| Compound | Space group | System | Functional | Remark | ΔEf [eV] |
|---|---|---|---|---|---|
| Cs5AgO2Te | P4/mmm | Te(Ag)^×, 36-atom cell, chemical potentials of the pure elements | r2SCAN meta-GGA | - | -0.70 |
| Ag2CdGeTe4 | I-4 | neutral Ge-on-Cd antisite, 32-atom cell, from the pure elements | LAK | doubtful: it includes the strain energy of another functional's geometry | 1.88 |
| In2GaPSb2 | P3m1 | P(In)^× (next to 3 P and 1 Sb), 24-atom cell, chemical potentials of the pure elements | mBEEF | doubtful: it includes the strain energy of another functional's geometry | 2.78 |
| Mn7Fe | Fm-3m | neutral Mn vacancy (next to 12 Mn), 32-atom cell, Fe-rich | r2SCAN meta-GGA | doubtful | 1.53 |
| Zr2PdSb3 | P-4m2 | Va(Sb)^× (5-fold site), 24-atom cell, chemical potentials of the pure elements | r2SCAN meta-GGA | - | 2.43 |
| Cu2ZnSnS4 | P-42m | neutral Sn vacancy, 32-atom cell, from the pure elements | HSE06 hybrid DFT | doubtful: it includes the strain energy of another functional's geometry | 5.57 |
| Nb4Pt | Fmmm | neutral Pt-on-Nb antisite (next to 10 Nb and 4 Pt), 35-atom cell, Nb-rich | r2SCAN+SOC | doubtful: it includes the strain energy of another functional's geometry | 0.49 |
| Sc3Se | Pnma | Sc(i)^×, 32-atom supercell, Se-rich conditions | SCAN+rVV10 | doubtful: it includes the strain energy of another functional's geometry | 3.77 |
| Sr2Zn3Ga5 | P-4m2 | Va(Ga)^× (site 4 of 4), 30-atom cell, chemical potentials of the pure elements | HSE06 hybrid DFT | doubtful: it includes the strain energy of another functional's geometry | 1.11 |
| Sr2PdIn2Sn4 | I4/mmm | neutral Pd interstitial, 36-atom cell, from the pure elements | HSE06 hybrid DFT | doubtful: it includes the strain energy of another functional's geometry | -0.34 |
| Rh2AgZn3 | Cmmm | neutral Ag-on-Zn antisite (14-fold site), 24-atom cell, from the pure elements | DFT-LDA | doubtful: it includes the strain energy of another functional's geometry | 1.06 |
| Ca3Ru4Ge4 | I-43m | Va(Ru)^×, 44-atom cell, chemical potentials of the pure elements | HSE06 hybrid DFT | doubtful: it includes the strain energy of another functional's geometry | 1.20 |
| TiTaAl2 | P4/mmm | Va(Ta)^×, 32-atom cell, chemical potentials of the pure elements | r2SCAN meta-GGA | - | 1.48 |
| OsSi | Pm-3m | Va(Si)^×, 32-atom supercell, Si-rich conditions | HSE06 hybrid DFT | doubtful: it includes the strain energy of another functional's geometry | 2.14 |
| RbNaIrF6 | P312 | H(i)^×, 27-atom cell, chemical potentials of the pure elements | HSE06 hybrid DFT | doubtful: it includes the strain energy of another functional's geometry | 0.10 |
| MgVO2 | C2/m | Va(V)^×, 32-atom cell, chemical potentials of the pure elements | HSE06 hybrid DFT | doubtful: it includes the strain energy of another functional's geometry | 2.45 |
| Cd4Hg2S3Te3 | P1 | neutral Cd vacancy (site 1 of 4), 24-atom cell, from the pure elements | TPSS | doubtful: it includes the strain energy of another functional's geometry | 2.18 |
| TiNi3Si4 | Pm | Ni(Ti)^×, 32-atom cell, chemical potentials of the pure elements | r2SCAN+rVV10 | - | -0.15 |
| LaY4Se5 | R-3m | Va(Se)^× (site 2 of 3), 30-atom cell, chemical potentials of the pure elements | PET-OMat-S (machine-learned potential) | - | 3.82 |
| Al5AsSb4 | Imm2 | O(i)^×, 50-atom cell, chemical potentials of the pure elements | SevenNet-0 (machine-learned potential) | - | -2.73 |
| Nb2RhAu2 | Immm | Nb(Au)^×, 35-atom cell, chemical potentials of the pure elements | r2SCAN+D3(BJ) | - | 0.55 |
| Ti6PtNiSi8 | Pm | Va(Ti)^× (site 2 of 6), 32-atom cell, chemical potentials of the pure elements | r2SCAN meta-GGA | doubtful: it includes the strain energy of another functional's geometry | 2.82 |
| NbW2ReSe8 | Imm2 | Va(Se)^× (site 2 of 4), 24-atom cell, chemical potentials of the pure elements | HSE06+D3(BJ) | doubtful: it includes the strain energy of another functional's geometry | 3.71 |
| Cs3GeF7 | P4/mbm | neutral Cs vacancy (6-fold site), 44-atom cell, from the pure elements | SevenNet-0 (machine-learned potential) | - | 3.96 |
| Y4AsTe3 | Cmmm | N(i)^×, 32-atom cell, chemical potentials of the pure elements | r2SCAN-L | doubtful: it includes the strain energy of another functional's geometry | -1.44 |
| Cd2Zn5S6Se | R3m | Zn(Cd)^× (next to 4 S), 42-atom cell, chemical potentials of the pure elements | DFT (PBEsol) | - | -0.52 |
| CaPt4P2 | P4_2/mnm | Va(Pt)^×, 28-atom cell, chemical potentials of the pure elements | r2SCAN meta-GGA | - | 0.47 |
| InGa7PSb7 | Cm | Va(Ga)^× (site 7 of 7), 32-atom cell, chemical potentials of the pure elements | r2SCAN+SOC | doubtful: it includes the strain energy of another functional's geometry | 2.24 |
| V3P | Pm-3n | neutral P vacancy, 32-atom cell, V-rich | DFT-LDA | doubtful: it includes the strain energy of another functional's geometry | 3.58 |
| ZrPd6Au2 | C2/m | neutral Zr vacancy, 36-atom cell, from the pure elements | BEEF-vdW | doubtful: it includes the strain energy of another functional's geometry | 3.58 |
| Zr4Ti3N7 | P-1 | Zr(Ti)^× (site 1 of 2), 28-atom cell, chemical potentials of the pure elements | HSE06 hybrid DFT | doubtful: it includes the strain energy of another functional's geometry | -0.13 |
| MgCd2SnO4 | Amm2 | Mg(Cd)^×, 32-atom cell, chemical potentials of the pure elements | PBEsol+D3(BJ) | doubtful: it includes the strain energy of another functional's geometry | -3.05 |